Relaxed structures from a DFT study of interstitial H near the interface of HfO2/SiO2 on Si(001)

They can include metastable forms and reference structures, such as a clean host or a free molecule. Learned potentials proposed many of the starting structures, and made any amorphous part.

A periodic cell (H5Hf33O130Si122, charge -1), relaxed in r2SCAN:
290
Lattice="10.8885 0 0 0 10.8885 0 1.0762 -0.3654 37.9438" pbc="T T T"
O 2.884 2.713 0.181
O 8.343 8.092 0.209
Si 4.059 3.844 0.281
Si 9.485 9.248 0.254
Si 1.631 1.701 0.435
Si 7.231 6.933 0.447
Si 2.029 7.035 0.351
Si 4.135 9.376 0.416
Si 7.53 1.768 0.536
Si 9.208 3.55 0.591
Si 0.267 8.126 1.529
Si 2.863 0.03 1.628
Si 5.704 2.761 1.639
Si 8.505 0.001 1.702
Si 3.047 5.45 1.708
Si 5.665 8.16 1.716
Si 8.328 5.357 1.779
Si 0.123 2.74 1.85
Si 4.304 1.364 2.975
Si 9.804 6.772 2.981
Si 1.552 9.506 2.994
Si 7.055 9.547 3.028
Si 1.581 4.141 3.06
Si 6.949 4.083 3.149
Si 4.364 6.787 3.114
Si 9.8 1.274 3.188
Si 5.655 0.003 4.375
Si 2.95 2.723 4.368
Si 8.368 2.687 4.436
Si 0.233 5.471 4.431
Si 8.425 8.145 4.355
Si 2.935 8.168 4.381
Si 5.663 5.447 4.522
Si 0.275 10.815 4.485
Si 7.002 1.341 5.777
Si 1.626 1.354 5.779
Si 4.27 4.064 5.796
Si 9.753 4.072 5.769
Si 1.587 6.824 5.776
Si 7.077 6.816 5.794
Si 4.305 9.524 5.758
Si 9.753 9.476 5.788
Si 8.381 -0.025 7.111
Si 0.233 2.708 7.127
Si 5.654 2.709 7.132
Si 2.927 5.452 7.132
Si 5.681 8.17 7.132
Si 2.969 -0.001 7.154
Si 8.41 5.43 7.157
Si 0.223 8.139 7.158
Si 9.734 1.341 8.474
Si 4.33 1.361 8.521
Si 1.578 4.095 8.491
Si 7.015 4.063 8.494
Si 4.311 6.791 8.49
Si 9.76 6.788 8.534
Si 1.586 9.51 8.496
Si 7.044 9.527 8.502
Si 11.073 -0.04 9.831
Si 2.97 2.765 9.838
Si 5.708 0.006 9.868
Si 8.362 2.688 9.851
Si 5.664 5.426 9.862
Si 11.112 5.423 9.885
Si 2.966 8.162 9.856
Si 8.383 8.157 9.879
Si 1.577 1.362 11.078
Si 9.696 4.065 11.198
Si 1.599 6.802 11.219
Si 7.003 6.796 11.227
Si 4.367 9.519 11.201
Si 7.04 1.341 11.289
Si 4.331 4.087 11.276
Si 9.72 9.517 11.27
Si 2.981 0.069 12.41
Si 11.073 2.637 12.438
Si 8.351 5.441 12.583
Si 2.977 5.497 12.61
Si 5.691 8.164 12.636
Si 11.123 8.154 12.584
Si 8.342 -0.058 12.7
Si 5.69 2.71 12.664
Si 1.54 4.024 13.717
Si 1.68 9.589 13.754
Si 4.29 1.297 13.943
Si 9.795 1.307 13.933
Si 9.745 6.797 13.94
Si 7.022 4.103 14.041
Si 4.263 6.904 14.055
Si 7.012 9.464 14.161
Si 2.631 2.503 15.079
Si 10.95 5.165 15.084
Si 0.565 0.165 15.172
Si 8.737 2.947 15.2
Si 3.287 8.759 15.236
Si 5.855 5.749 15.324
Si 5.106 10.384 15.251
Si 8.251 7.83 15.468
O 1.577 1.371 15.613
O 9.856 4.063 15.681
O 7.069 6.747 15.77
H 0.854 5.792 16.164
O 3.048 3.324 16.415
O 8.186 2.166 16.524
O 11.203 10.228 16.568
H 5.385 -0.072 16.651
O 5.104 5.404 16.727
O 2.498 8.643 16.699
O 8.92 8.093 16.949
Si 1.288 9.351 17.552
O 6.471 3.543 17.863
Si 7.854 2.708 18.018
Si 2.582 3.375 17.968
O 10.024 5.906 17.983
O 1.06 3.976 18.082
Si 5.312 4.639 18.132
Si 9.787 7.496 18.202
O 11.231 8.227 18.226
O 9.217 3.468 18.5
O 2.665 1.888 18.568
O 3.824 4.2 18.639
Si 10.492 4.494 18.66
O 1.96 10.258 18.704
O 7.428 1.5 18.972
O 5.953 5.559 19.294
Si 2.06 0.759 19.545
O 9.001 7.748 19.62
O 11.445 1.277 19.9
O 6.657 10.072 19.989
O 10.716 4.753 20.224
Si 7.519 0.547 20.267
O 9.119 0.272 20.437
Si 6.388 5.192 20.819
O 2.929 0.585 20.883
Si 10.378 1.043 21.071
O 7.828 4.524 21.075
Si 9.195 8.005 21.22
Hf 5.986 8.811 21.337
O 5.273 4.168 21.439
O 6.394 6.675 21.495
O 7.063 1.22 21.649
O 10.374 8.963 21.562
O 3.238 5.76 21.653
Hf 9.713 4.475 21.849
O 4.126 8.232 21.813
O 10.025 2.432 21.902
O 9.313 6.591 22.063
O 1.537 7.698 22.144
O 7.864 8.591 22.053
O 2.842 3.144 22.164
Si 3.873 4.371 22.195
O 11.022 0.286 22.35
Si 3.006 7.195 22.35
O 5.36 10.301 22.575
Hf 3.145 1.045 22.807
O 11.289 4.821 23.149
Hf 0.682 9.233 23.128
Hf 7.589 6.669 23.339
O 2.57 9.956 23.281
Hf 6.559 0.867 23.544
O 4.893 1.987 23.58
O 1.581 1.819 23.743
O 3.823 4.616 23.848
O 6.467 5.042 23.792
O 8.856 4.879 23.94
Hf 10.425 1.542 23.987
O 8.397 1.987 24
O 3.353 7.228 24.021
O 5.875 7.654 23.999
Hf 4.421 9.218 24.134
Hf 1.832 3.836 24.192
O 11.46 7.827 24.656
O 10.627 10.598 24.738
Hf 10.422 6.035 24.758
O 8.738 7.463 24.793
O 6.209 10.165 24.885
O 3.706 0.357 25.031
Hf 7.481 3.623 24.994
Hf 5.034 5.95 24.965
O 10.989 3.084 25.265
O 6.562 1.69 25.539
O 1.381 5.488 25.471
Hf 4.528 2.228 25.735
O 2.701 3.03 25.925
O 5.573 4.036 25.884
Hf 2.155 7.322 26.021
O 3.703 8.789 26.018
O 6.694 6.294 26.298
O 3.768 6.045 26.493
O 8.59 9.764 26.528
O 9.787 6.002 26.62
Hf 6.815 -0.235 26.756
Hf 8.311 7.58 26.807
Hf 10.505 10.42 26.803
O 1.431 0.782 26.852
O 7.97 3.777 26.877
O 1.267 9.121 26.861
Hf 3 10.49 26.897
O 9.887 1.448 27.012
Hf 0.918 2.726 27.192
O 4.645 0.911 27.34
O 6.456 8.847 27.549
Hf 6.494 4.939 27.875
O 9.966 7.944 28.04
O 1.953 6.909 28.065
O 7.212 1.154 28.173
O 10.35 3.908 28.157
Hf 8.833 2.496 28.354
O 4.874 3.691 28.383
O 2.172 3.832 28.367
Hf 3.389 5.454 28.493
O 8.017 6.177 28.534
Hf 9.945 5.826 28.819
O 5.23 6.421 28.828
O 2.803 9.708 28.828
O 10.606 10.331 28.871
Hf 0.839 8.512 28.971
Hf 5.528 1.89 29.214
O 0.873 1.889 29.343
O 7.252 3.482 29.372
Hf 5.732 8.364 29.381
O 5.365 10.561 29.655
O 3.648 1.56 29.901
O 11.085 6.962 30.131
O 9.211 1.843 30.224
Hf 2.231 3.044 30.286
O 7.376 8.253 30.317
O 3.02 5.141 30.388
Hf 3.55 10.412 30.51
Hf 10.858 0.52 30.574
O 9.516 4.634 30.643
O 1.009 9.432 30.846
O 4.438 8.553 30.912
O 5.787 2.543 31.225
Hf 7.911 3.288 31.345
O 1.873 0.955 31.64
O 0.945 3.978 31.57
Si 7.74 8.489 31.875
O 6.973 4.917 32.014
O 3.407 3.401 32.121
Si 10.332 4.791 32.124
O 9.249 8.061 32.101
O 2.456 7.303 32.211
Hf 11.223 7.97 32.151
O 7.421 10.029 32.245
O 9.859 0.125 32.27
Hf 2.445 5.266 32.423
Si 4.775 2.65 32.507
O 7.789 1.771 32.617
H 9.188 5.554 32.722
O 11.362 5.982 32.692
O 6.614 7.622 32.733
O 3.169 9.891 32.671
Si 8.376 0.301 32.886
O 4.228 1.158 32.889
Si 2.713 0.523 32.992
O 4.771 6.046 32.969
Hf 4.083 8.007 32.96
O 9.951 3.419 33.081
Si 6.413 5.98 33.06
O 5.406 3.342 33.847
O 11.237 8.78 33.961
O 1.931 0.767 34.35
O 2.5 5.227 34.404
O 8.227 0.075 34.509
O 7.215 5.819 34.478
Si 10.042 3.383 34.715
O 3.422 7.676 34.827
O 11.554 2.867 35.184
O 9.303 7.44 35.215
O 8.843 2.476 35.304
O 9.679 4.864 35.271
O 3.506 2.517 35.386
Si 5.12 2.812 35.369
Si 8.538 6.021 35.411
Si 2.479 6.473 35.417
Si 10.786 8.135 35.355
Si 7.824 1.24 35.548
O 6.219 1.6 35.526
Si 1.982 1.928 35.485
O 11.858 6.991 35.743
O 5.444 3.809 36.631
O 10.808 9.213 36.612
O 1.908 1.201 36.942
O 2.905 5.891 36.889
O 7.916 5.97 36.929
O 8.146 0.738 37.052
H 10.787 3.644 37.229
H 5.854 9.594 37.153
O 4.118 7.886 37.894

A periodic cell (H5Hf33O130Si122, charge -1), relaxed in r2SCAN:
290
Lattice="10.8885 0 0 0 10.8885 0 1.0762 -0.3654 37.9438" pbc="T T T"
O 3.203 2.531 0.247
O 8.52 8.005 0.195
Si 4.271 3.765 0.311
Si 2.146 7.044 0.344
Si 9.595 9.229 0.273
Si 7.82 1.823 0.38
Si 4.386 9.23 0.457
Si 2.106 1.359 0.591
Si 7.446 6.825 0.566
Si 0.429 8.15 1.549
Si 8.616 0.01 1.649
Si 0.397 2.616 1.631
Si 6.02 2.79 1.615
Si 8.705 5.158 1.636
Si 3.191 5.412 1.648
Si 5.887 8.063 1.796
Si 3.271 10.738 1.85
Si 9.93 6.737 2.928
Si 4.624 1.38 3.014
Si 1.723 4.079 2.959
Si 7.213 9.556 3.043
Si 9.964 1.309 3.072
Si 7.219 4.144 3.103
Si 4.49 6.733 3.116
Si 1.724 9.464 3.059
Si 3.132 2.713 4.312
Si 8.603 8.143 4.33
Si 0.415 -0.036 4.436
Si 5.869 0.002 4.438
Si 8.55 2.689 4.392
Si 0.386 5.436 4.359
Si 3.082 8.109 4.416
Si 5.836 5.417 4.489
Si 1.79 1.357 5.738
Si 9.92 4.062 5.738
Si 7.218 1.346 5.79
Si 4.435 4.047 5.768
Si 1.729 6.758 5.768
Si 7.225 6.819 5.759
Si 4.461 9.507 5.754
Si 9.917 9.487 5.758
Si 3.108 -0.014 7.129
Si 8.561 -0.035 7.119
Si 0.395 2.702 7.103
Si 5.811 2.694 7.112
Si 3.086 5.417 7.124
Si 8.555 5.421 7.119
Si 0.371 8.12 7.122
Si 5.835 8.156 7.123
Si 9.896 1.341 8.471
Si 4.468 1.353 8.496
Si 1.723 4.081 8.483
Si 7.154 4.064 8.471
Si 4.451 6.781 8.477
Si 9.891 6.786 8.505
Si 1.722 9.497 8.471
Si 7.189 9.524 8.49
Si 0.326 -0.056 9.823
Si 5.836 -0.002 9.848
Si 3.103 2.747 9.829
Si 8.493 2.684 9.831
Si 5.796 5.415 9.85
Si 3.094 8.152 9.839
Si 0.35 5.417 9.859
Si 8.513 8.146 9.865
Si 1.704 1.351 11.076
Si 9.814 4.068 11.179
Si 1.714 6.796 11.2
Si 7.123 6.794 11.214
Si 4.484 9.521 11.182
Si 7.158 1.339 11.269
Si 4.453 4.079 11.265
Si 9.843 9.509 11.258
Si 3.101 0.062 12.413
Si 11.178 2.631 12.419
Si 8.465 5.438 12.572
Si 3.083 5.487 12.594
Si 11.234 8.138 12.576
Si 5.794 8.161 12.613
Si 8.449 -0.065 12.681
Si 5.803 2.7 12.656
Si 1.631 4.023 13.703
Si 1.78 9.584 13.743
Si 9.883 1.313 13.919
Si 9.842 6.795 13.944
Si 4.396 1.302 13.953
Si 7.12 4.109 14.026
Si 4.351 6.915 14.033
Si 7.1 9.464 14.139
Si 0.648 0.159 15.143
Si 2.707 2.497 15.067
Si 11.039 5.154 15.083
Si 8.82 2.95 15.195
Si 3.371 8.762 15.243
Si 5.933 5.757 15.296
Si 5.201 10.379 15.254
Si 8.319 7.833 15.447
O 1.67 1.349 15.607
O 9.95 4.049 15.7
O 7.148 6.741 15.778
H 0.939 5.77 16.174
O 3.062 3.33 16.421
O 8.234 2.183 16.522
O 11.26 10.223 16.543
H 5.498 -0.094 16.656
O 5.137 5.42 16.687
O 2.567 8.654 16.714
O 8.964 8.131 16.94
Si 1.335 9.354 17.535
O 6.481 3.566 17.846
Si 7.861 2.731 17.998
Si 2.584 3.397 17.962
O 10.038 5.933 17.977
O 1.065 4 18.112
Si 5.314 4.659 18.09
Si 9.816 7.527 18.188
O 11.27 8.242 18.23
O 9.209 3.498 18.519
O 2.652 1.921 18.594
O 3.83 4.227 18.621
Si 10.49 4.521 18.653
O 1.968 10.277 18.707
O 7.414 1.538 18.97
O 5.928 5.58 19.272
Si 2.023 0.782 19.535
O 9.014 7.775 19.609
O 11.393 1.284 19.872
O 6.581 10.123 19.985
O 10.671 4.79 20.229
Si 7.461 0.588 20.263
O 9.056 0.292 20.461
Si 6.291 5.224 20.808
O 2.862 0.623 20.9
Si 10.329 1.073 21.048
O 7.732 4.575 21.115
Si 9.126 8.034 21.21
Hf 5.892 8.855 21.313
O 5.169 4.209 21.433
O 6.265 6.706 21.491
O 6.99 1.258 21.648
O 10.261 9.023 21.613
O 3.141 5.813 21.663
Hf 9.634 4.513 21.821
O 9.953 2.463 21.881
O 4.033 8.288 21.852
O 7.764 8.598 22.01
O 9.241 6.627 22.07
O 2.735 3.196 22.166
Si 3.773 4.418 22.192
O 1.44 7.753 22.156
O 10.994 0.345 22.337
Si 2.907 7.246 22.362
O 5.3 10.329 22.578
Hf 3.036 1.1 22.811
Hf 11.483 9.296 23.137
O 11.182 4.867 23.152
Hf 7.475 6.687 23.304
O 2.49 10.008 23.301
Hf 6.467 0.916 23.537
O 4.794 2.023 23.581
O 1.482 1.883 23.759
O 6.351 5.075 23.815
O 3.721 4.655 23.851
O 8.745 4.926 23.939
Hf 10.325 1.604 23.951
O 8.295 2.05 23.999
O 3.242 7.269 24.04
O 5.771 7.685 24.005
Hf 4.334 9.258 24.132
Hf 1.73 3.893 24.196
O 10.499 -0.222 24.726
Hf 10.306 6.105 24.722
O 11.348 7.894 24.665
O 8.6 7.522 24.761
O 6.092 10.223 24.9
Hf 7.386 3.676 25.006
Hf 4.916 5.998 24.974
O 3.595 0.421 25.06
O 10.869 3.126 25.262
O 1.25 5.547 25.472
O 6.462 1.744 25.55
Hf 4.417 2.274 25.735
O 2.593 3.081 25.922
O 5.467 4.087 25.919
Hf 2.039 7.379 26.02
O 3.59 8.844 26.027
O 6.547 6.364 26.305
O 3.636 6.08 26.509
O 8.456 9.844 26.513
O 9.639 6.064 26.578
Hf 6.686 -0.158 26.769
O 1.306 0.836 26.827
Hf 8.154 7.663 26.762
Hf 10.38 10.481 26.79
O 7.856 3.843 26.901
O 1.155 9.186 26.862
Hf 2.876 10.544 26.904
O 9.767 1.511 27.058
Hf 0.792 2.775 27.176
O 4.545 0.968 27.363
O 6.329 8.911 27.558
Hf 6.352 4.993 27.868
O 9.842 8.03 27.975
O 1.822 6.973 28.074
O 7.103 1.212 28.216
O 10.247 3.984 28.172
O 2.079 3.86 28.337
Hf 8.722 2.579 28.39
O 4.739 3.739 28.419
Hf 3.237 5.522 28.513
O 7.87 6.267 28.499
Hf 9.801 5.932 28.72
O 5.078 6.454 28.848
O 2.622 9.818 28.866
O 10.478 10.397 28.862
Hf 11.587 8.585 28.973
Hf 5.416 1.956 29.219
O 11.67 1.924 29.326
O 7.106 3.547 29.392
Hf 5.579 8.41 29.38
O 5.242 10.578 29.698
O 3.54 1.587 29.917
O 10.904 7.017 30.087
Hf 2.17 3.044 30.23
O 9.143 1.992 30.267
O 7.201 8.271 30.342
O 2.763 5.144 30.403
Hf 10.741 0.561 30.571
O 9.312 4.823 30.59
Hf 3.436 10.445 30.551
O 4.196 8.531 30.858
O 11.659 9.432 30.876
O 5.608 2.643 31.249
Hf 7.685 3.337 31.397
O 11.671 3.771 31.603
O 1.712 0.948 31.697
Si 10.312 4.63 31.834
Si 7.497 8.446 31.922
Hf 10.957 7.951 32.136
O 9.668 0.075 32.176
O 3.255 3.423 32.157
O 6.869 4.995 32.2
O 2.167 7.253 32.231
O 8.958 7.887 32.198
O 7.234 9.984 32.315
O 7.59 1.713 32.512
Hf 2.26 5.231 32.489
Si 4.613 2.654 32.558
O 10.987 5.884 32.584
O 6.252 7.651 32.695
O 3.007 9.884 32.675
Si 8.218 0.278 32.849
O 4.07 1.141 32.845
O 9.324 3.753 32.835
Hf 3.822 7.998 32.944
O 4.482 5.993 32.966
Si 2.556 0.514 33.052
Si 6.122 6.032 33.154
O 5.275 3.275 33.907
O 11.015 8.742 33.936
O 2.204 5.228 34.435
O 8.229 0.136 34.469
O 1.873 0.7 34.473
Si 9.47 3.653 34.521
O 6.806 6.114 34.633
H 10.84 3.208 34.701
O 3.152 7.678 34.78
O 9.217 5.137 35.03
O 8.343 2.688 35.117
O 9.017 7.666 35.303
Si 5.083 2.688 35.443
Si 10.579 8.19 35.39
Si 7.699 1.242 35.515
O 6.075 1.392 35.506
O 3.503 2.352 35.53
Si 8.183 6.283 35.511
Si 2.229 6.493 35.451
O 11.584 6.956 35.719
Si 2.233 1.4 35.917
O 11.805 2.105 36.478
O 5.541 3.715 36.622
O 10.802 9.265 36.612
O 2.787 5.983 36.88
O 8.207 0.808 36.963
O 2.753 0.363 37.055
H 10.618 4.052 37.068
O 7.805 6.067 37.063
H 6.078 9.525 37.219
Si 10.907 2.789 37.787
O 4.317 7.817 37.855

A periodic cell (H5Hf33O130Si122, charge +1), relaxed in HSE06:
290
Lattice="10.8885 0 0 0 10.8885 0 1.0762 -0.3654 37.9438" pbc="T T T"
O 2.874 2.712 0.125
O 8.329 8.096 0.193
Si 4.041 3.843 0.311
Si 9.465 9.254 0.274
Si 1.62 1.717 0.446
Si 2.009 7.06 0.43
Si 4.109 9.386 0.438
Si 7.203 6.969 0.508
Si 7.505 1.791 0.586
Si 9.175 3.565 0.628
Si 2.84 0.045 1.641
Si 0.239 8.15 1.572
Si 8.485 0.008 1.715
Si 5.678 2.776 1.675
Si 3.033 5.451 1.738
Si 8.308 5.381 1.806
Si 5.639 8.192 1.754
Si 0.11 2.758 1.855
Si 4.276 1.377 2.996
Si 9.782 6.788 3.01
Si 1.533 9.533 3.018
Si 1.559 4.152 3.082
Si 4.349 6.8 3.138
Si 7.038 9.569 3.055
Si 9.788 1.287 3.191
Si 6.929 4.105 3.171
Si 5.636 0.024 4.391
Si 2.929 2.738 4.386
Si 8.355 2.702 4.437
Si 0.215 5.487 4.447
Si 2.917 8.185 4.392
Si 8.405 8.164 4.376
Si 5.647 5.465 4.545
Si 0.256 10.837 4.502
Si 1.607 1.372 5.793
Si 6.987 1.363 5.782
Si 4.252 4.08 5.807
Si 9.734 4.087 5.775
Si 1.571 6.844 5.784
Si 7.06 6.836 5.81
Si 4.289 9.541 5.766
Si 9.736 9.496 5.799
Si 8.365 -0.003 7.112
Si 0.215 2.728 7.132
Si 5.64 2.729 7.135
Si 2.912 5.472 7.135
Si 5.664 8.191 7.138
Si 2.954 0.017 7.158
Si 8.396 5.447 7.161
Si 0.208 8.158 7.162
Si 4.318 1.379 8.519
Si 9.718 1.361 8.473
Si 1.563 4.116 8.488
Si 7.001 4.082 8.493
Si 4.296 6.81 8.489
Si 9.747 6.807 8.532
Si 1.573 9.528 8.494
Si 7.03 9.548 8.5
Si 11.059 -0.021 9.82
Si 8.349 2.707 9.844
Si 2.958 2.786 9.828
Si 5.697 0.026 9.862
Si 5.65 5.446 9.852
Si 11.102 5.444 9.878
Si 2.954 8.182 9.85
Si 8.37 8.178 9.869
Si 1.565 1.38 11.06
Si 9.686 4.086 11.184
Si 1.588 6.823 11.208
Si 6.99 6.818 11.21
Si 4.357 9.537 11.189
Si 7.029 1.359 11.278
Si 4.319 4.106 11.262
Si 9.708 9.538 11.256
Si 2.971 0.089 12.388
Si 11.062 2.655 12.415
Si 5.679 2.731 12.644
Si 2.97 5.519 12.591
Si 8.343 5.466 12.558
Si 5.684 8.183 12.619
Si 11.112 8.176 12.565
Si 8.332 -0.039 12.683
Si 1.531 4.043 13.687
Si 1.673 9.609 13.729
Si 4.282 1.313 13.916
Si 9.788 1.325 13.91
Si 9.733 6.819 13.916
Si 7.017 4.126 14.005
Si 4.259 6.921 14.034
Si 7.006 9.481 14.139
Si 2.624 2.521 15.043
Si 10.937 5.182 15.046
Si 0.565 0.189 15.142
Si 8.729 2.973 15.162
Si 3.286 8.777 15.199
Si 5.098 10.4 15.218
Si 5.86 5.769 15.293
Si 8.243 7.85 15.447
O 1.569 1.397 15.583
O 9.843 4.086 15.649
O 7.065 6.769 15.749
H 0.834 5.802 16.134
O 3.046 3.341 16.381
O 8.172 2.204 16.493
O 11.211 10.255 16.544
H 5.374 -0.062 16.62
O 5.129 5.402 16.703
O 2.501 8.66 16.669
O 8.912 8.106 16.937
Si 1.295 9.37 17.51
Si 2.585 3.398 17.926
O 6.47 3.543 17.899
Si 7.863 2.727 17.987
O 10.04 5.934 17.978
O 1.067 3.998 18.063
Si 5.312 4.647 18.105
Si 9.797 7.522 18.172
O 11.232 8.261 18.205
O 2.665 1.916 18.541
O 9.218 3.496 18.477
O 3.823 4.218 18.611
Si 10.5 4.511 18.619
O 1.971 10.27 18.675
O 7.48 1.51 18.953
O 5.939 5.571 19.284
Si 2.062 0.776 19.488
O 9.03 7.76 19.617
O 11.448 1.281 19.868
O 6.669 10.09 19.967
Si 7.536 0.561 20.239
O 10.71 4.747 20.196
O 9.125 0.264 20.456
O 2.926 0.617 20.842
Si 6.369 5.194 20.795
Si 10.395 1.044 21.038
O 7.812 4.555 21.101
Si 9.199 7.997 21.21
Hf 5.996 8.804 21.272
O 5.267 4.17 21.435
O 6.353 6.666 21.5
O 7.066 1.227 21.627
O 10.343 8.967 21.625
O 3.243 5.784 21.668
Hf 9.713 4.48 21.801
O 10.034 2.425 21.889
O 4.154 8.253 21.903
O 7.842 8.554 22.023
O 9.323 6.587 22.067
O 1.555 7.732 22.147
O 2.832 3.177 22.167
Si 3.876 4.39 22.186
O 11.066 0.303 22.32
Si 3.012 7.21 22.37
O 5.429 10.262 22.567
Hf 3.118 1.062 22.745
O 11.269 4.822 23.144
Hf 0.699 9.261 23.119
Hf 7.571 6.638 23.303
O 2.599 9.989 23.279
Hf 6.571 0.863 23.506
O 4.874 1.941 23.563
O 1.584 1.845 23.728
O 3.836 4.615 23.845
O 6.463 5.016 23.829
Hf 10.434 1.568 23.924
O 8.847 4.878 23.945
O 8.4 1.998 24.001
O 3.338 7.225 24.046
O 5.877 7.612 24.048
Hf 4.446 9.205 24.108
Hf 1.838 3.854 24.166
Hf 10.414 6.051 24.713
O 11.452 7.852 24.655
O 10.636 10.641 24.727
O 8.713 7.448 24.775
O 6.214 10.167 24.888
Hf 7.498 3.62 25.009
Hf 5.04 5.932 24.979
O 3.707 0.348 25.086
O 10.993 3.084 25.254
O 6.562 1.691 25.52
O 1.362 5.505 25.451
Hf 4.525 2.204 25.692
O 2.704 3.036 25.899
O 5.58 4.024 25.944
Hf 2.141 7.342 25.989
O 3.699 8.788 26.018
O 6.686 6.288 26.338
O 3.74 6.037 26.497
O 8.614 9.776 26.516
O 9.778 6.013 26.6
Hf 6.836 -0.228 26.735
Hf 8.298 7.587 26.768
Hf 10.53 10.451 26.775
O 1.456 0.794 26.869
O 7.979 3.764 26.913
O 1.272 9.139 26.871
Hf 3.022 10.488 26.902
O 9.93 1.476 27.048
Hf 0.925 2.731 27.135
O 4.678 0.933 27.36
O 6.502 8.848 27.561
Hf 6.506 4.928 27.889
O 9.969 7.935 28.03
O 1.928 6.909 28.056
O 7.25 1.15 28.183
O 10.379 3.925 28.211
O 2.221 3.801 28.337
Hf 8.863 2.511 28.375
Hf 3.374 5.482 28.438
O 4.891 3.702 28.485
O 8.02 6.175 28.549
Hf 9.953 5.874 28.738
O 5.195 6.416 28.836
O 2.765 9.714 28.873
O 10.613 10.336 28.87
Hf 0.825 8.521 28.968
Hf 5.586 1.893 29.192
O 0.918 1.866 29.382
O 7.286 3.471 29.413
Hf 5.755 8.35 29.373
O 5.384 10.486 29.656
O 3.725 1.511 29.916
O 11.067 6.947 30.125
Hf 2.346 2.957 30.188
O 9.261 1.885 30.27
O 2.894 5.162 30.369
O 7.352 8.219 30.381
Hf 3.588 10.372 30.518
Hf 10.87 0.487 30.583
O 9.538 4.664 30.793
O 4.403 8.483 30.906
O 0.902 9.368 30.889
O 5.842 2.51 31.252
Hf 7.922 3.252 31.39
O 1.938 0.859 31.626
O 1.08 3.726 31.647
Si 7.692 8.415 31.942
Si 10.592 4.509 31.992
O 3.509 3.426 32.074
O 7.054 4.927 32.097
Hf 11.134 7.887 32.135
O 9.148 7.843 32.199
O 9.855 0.09 32.276
Hf 2.537 5.25 32.316
O 2.404 7.254 32.305
O 7.443 9.956 32.333
Si 4.828 2.627 32.522
O 7.812 1.721 32.63
O 11.289 5.821 32.635
O 3.24 9.867 32.712
O 6.48 7.596 32.763
Si 8.391 0.256 32.931
O 4.241 1.165 32.927
Hf 4.1 7.996 32.943
Si 2.747 0.494 33.005
O 4.708 5.962 32.951
O 9.809 3.594 33.108
Si 6.366 5.941 33.106
O 5.408 3.34 33.874
O 11.148 8.744 33.925
O 1.943 0.784 34.339
O 2.518 5.191 34.51
O 7.168 5.852 34.52
O 8.231 0.079 34.553
Si 9.971 3.439 34.766
O 3.442 7.651 34.822
H 2.873 4.397 34.953
O 11.506 2.888 35.117
O 9.246 7.458 35.247
O 8.775 2.506 35.265
O 3.414 2.685 35.334
O 9.612 4.912 35.307
Si 5.104 2.81 35.4
Si 10.726 8.154 35.354
O 6.168 1.575 35.525
Si 1.932 1.935 35.481
Si 8.462 6.063 35.496
Si 2.467 6.57 35.506
Si 7.789 1.246 35.576
O 11.82 6.986 35.647
O 5.422 3.811 36.637
O 10.816 9.197 36.614
O 1.904 1.226 36.922
O 2.849 5.935 36.932
O 7.841 6.005 36.988
O 8.125 0.799 37.074
H 10.712 3.618 37.232
H 5.818 9.588 37.16
O 4.093 7.891 37.908
